First-principles data

According to LAK on r2SCAN geometries, an In atom (bonded to 4 O; 3.43 Å from the defect) at an O vacancy with one H 3.7 Å away (charge -1; as H on metal; the missing O was bonded to 2 In and 2 Zn; the metals nearest to the vacant site are Zn at 1.8 Å, In at 2.0 Å, Zn at 2.3 Å, In at 2.7 Å and In at 3.4 Å) in In-Ga-Zn oxide (amorphous, 5:1:6 metal atomic ratio) (remark: such values missed their lab check, which had only other elements; a learned potential made the glass; it may ionize in a larger cell; metals trap two of the electrons, and in HSE06 such forms are almost never as stable as charge +1; the sign means little, as η is near 1) has a ¹¹⁵In quadrupole coupling C_Q (eQV_zz/h) of -222 MHz. At the r2SCAN level, an In atom (bonded to 6 O at 2.12 to 2.26 Å) in amorphous ternary oxide containing indium and gallium in a mole ratio of 3 to 1 (pristine, quenched model 8) (remark: such values missed their lab check, which had only other elements; a learned potential made the glass) shows a ¹¹⁵In quadrupole coupling C_Q (eQV_zz/h) of 157 MHz and an asymmetry parameter η of the electric field gradient tensor of 0.68. At the r2SCAN level, an In atom (bonded to 6 O; 2.44 Å from the defect) at interstitial H (charge +1; as a hydroxyl; nearest metals Ga at 2.3 Å, In at 2.4 Å, Ga at 2.6 Å, In at 3.0 Å and In at 3.4 Å) in amorphous In-Ga oxide (In:Ga = 2:1) (remark: such values missed their lab check, which had only other elements; a learned potential made the glass) shows a ¹¹⁵In quadrupole coupling C_Q (eQV_zz/h) of -265 MHz and an asymmetry parameter η of the electric field gradient tensor of 0.80. At the HSE06 on r2SCAN geometries level, an In atom (bonded to 6 O; to 5 O without the defect; 2.49 Å from the defect) at interstitial H (charge -1; as a hydroxyl; nearest metals Zn at 2.3 Å, In at 2.5 Å, Zn at 2.5 Å, Zn at 2.7 Å and In at 3.0 Å) in amorphous In-Zn oxide (In:Zn = 1:1) (remark: such values missed their lab check, which had only other elements; a learned potential made the glass; it may ionize in a larger cell; metals trap two of the electrons, and in HSE06 such forms are almost never as stable as charge +1; includes a lasting rearrangement of the glass) shows a ¹¹⁵In quadrupole coupling C_Q (eQV_zz/h) of 86 MHz. According to r2SCAN, an In atom (bonded to 6 O at 2.08 to 2.41 Å) in amorphous In-Ga-Zn oxide (In:Ga:Zn = 2:1:3) (defect-free, quenched sample 3) (remark: such values missed their lab check, which had only other elements; a learned potential made the glass) has a ¹¹⁵In quadrupole coupling C_Q (eQV_zz/h) of 196 MHz and an asymmetry parameter η of the electric field gradient tensor of 0.48. According to HSE06 on r2SCAN geometries, an In atom (bonded to 6 O; 3.68 Å from the defect) at an O vacancy (charge +2; the missing O was bonded to 3 In; nearest metals In at 2.2 Å, In at 2.4 Å, In at 2.6 Å, In at 3.0 Å and In at 3.4 Å) in amorphous In2O3 (remark: such values missed their lab check, which had only other elements; a learned potential made the glass) has a ¹¹⁵In quadrupole coupling C_Q (eQV_zz/h) of -398 MHz. According to HSE06 on r2SCAN geometries, an In atom (bonded to 6 O at 2.12 to 2.59 Å) in amorphous ternary oxide containing indium and zinc in a mole ratio of 5 to 1 (pristine, quenched model 5) (remark: such values missed their lab check, which had only other elements; a learned potential made the glass) has a ¹¹⁵In quadrupole coupling C_Q (eQV_zz/h) of 156 MHz. According to HSE06 on r2SCAN geometries, an In atom (bonded to 6 O; to 5 O without the defect; 2.81 Å from the defect) at an O vacancy (charge 0; the missing O was bonded to 4 In; nearest metals In at 1.7 Å, In at 2.4 Å, In at 2.5 Å, In at 2.8 Å and Zn at 3.7 Å) in amorphous ternary oxide containing indium and zinc in a mole ratio of 2 to 1 (remark: such values missed their lab check, which had only other elements; a learned potential made the glass; includes a lasting rearrangement of the glass) has a ¹¹⁵In quadrupole coupling C_Q (eQV_zz/h) of 349 MHz. At the HSE06 on r2SCAN geometries level, an In atom (bonded to 5 O; to 6 O without the defect; 3.70 Å from the defect) at an O vacancy holding two H (charge +2; as one H on metal and a hydroxyl; the missing O was bonded to 1 In, 1 Ga and 1 Zn; nearest metals Zn at 1.9 Å, Ga at 1.9 Å, In at 2.3 Å, Ga at 3.3 Å and In at 3.7 Å) in In-Ga-Zn oxide (amorphous, 3:2:1 metal atomic ratio) (remark: such values missed their lab check, which had only other elements; a learned potential made the glass) shows a ¹¹⁵In quadrupole coupling C_Q (eQV_zz/h) of 140 MHz. At the HSE06 on r2SCAN geometries level, an In atom (bonded to 5 O; 2.86 Å from the defect) at interstitial H (charge -1; as a hydroxyl; nearest metals Zn at 2.4 Å, In at 2.5 Å, Zn at 2.7 Å, In at 2.9 Å and In at 3.0 Å) in In-Ga-Zn oxide (amorphous, 2:1:2 metal atomic ratio) (remark: such values missed their lab check, which had only other elements; a learned potential made the glass; it may ionize in a larger cell; metals trap two of the electrons, and in HSE06 such forms are almost never as stable as charge +1) shows a ¹¹⁵In quadrupole coupling C_Q (eQV_zz/h) of 138 MHz. At the LAK on r2SCAN geometries level, an In atom (bonded to 6 O; 3.98 Å from the defect) at interstitial H (charge -1; as H on metal; nearest metals Ga at 1.6 Å, Zn at 1.8 Å, In at 2.5 Å, Zn at 2.7 Å and Ga at 3.1 Å) in In-Ga-Zn oxide (amorphous, 4:1:1 metal atomic ratio) (remark: such values missed their lab check, which had only other elements; a learned potential made the glass; usually not the lowest form at this charge; includes a lasting rearrangement of the glass) shows a ¹¹⁵In quadrupole coupling C_Q (eQV_zz/h) of 163 MHz. According to HSE06 on r2SCAN geometries, an In atom (bonded to 6 O at 2.10 to 2.31 Å) in amorphous In-Ga oxide (In:Ga = 1:5) (defect-free, quenched sample 6) (remark: such values missed their lab check, which had only other elements; a learned potential made the glass; the sign means little, as η is near 1) has a ¹¹⁵In quadrupole coupling C_Q (eQV_zz/h) of -166 MHz. According to HSE06 on r2SCAN geometries, an In atom (bonded to 6 O; to 5 O without the defect; 3.57 Å from the defect) at an O vacancy (charge 0; the missing O was bonded to 3 In; nearest metals In at 2.1 Å, In at 2.2 Å, In at 2.8 Å, In at 3.6 Å and In at 3.6 Å) in amorphous In-Ga-Zn oxide (In:Ga:Zn = 10:1:1) (remark: such values missed their lab check, which had only other elements; a learned potential made the glass; it may ionize in a larger cell; includes a lasting rearrangement of the glass) has a ¹¹⁵In quadrupole coupling C_Q (eQV_zz/h) of 231 MHz. According to r2SCAN, an In atom (bonded to 6 O at 2.12 to 2.36 Å) in In-Ga-Zn oxide (amorphous, 5:1:3 metal atomic ratio) (pristine, quenched model 5) (remark: such values missed their lab check, which had only other elements; a learned potential made the glass) has a ¹¹⁵In quadrupole coupling C_Q (eQV_zz/h) of 113 MHz and an asymmetry parameter η of the electric field gradient tensor of 0.52. At the r2SCAN level, an In atom (bonded to 5 O; 2.60 Å from the defect) at interstitial H (charge +1; as a hydroxyl; nearest metals Ga at 2.5 Å, In at 2.6 Å, Ga at 2.6 Å, Ga at 2.7 Å and In at 2.8 Å) in amorphous ternary oxide containing indium and gallium in a mole ratio of 1 to 1 (remark: such values missed their lab check, which had only other elements; a learned potential made the glass; includes a lasting rearrangement of the glass) shows a ¹¹⁵In quadrupole coupling C_Q (eQV_zz/h) of -148 MHz and an asymmetry parameter η of the electric field gradient tensor of 0.85. According to LAK on r2SCAN geometries, an In atom (bonded to 6 O; 3.53 Å from the defect) at interstitial H (charge -1; as H on metal; nearest metals Zn at 1.6 Å, In at 1.9 Å, Zn at 2.5 Å, Ga at 3.5 Å and Ga at 3.5 Å) in amorphous InGaZnO4 (remark: such values missed their lab check, which had only other elements; a learned potential made the glass; usually not the lowest form at this charge) has a ¹¹⁵In quadrupole coupling C_Q (eQV_zz/h) of 225 MHz.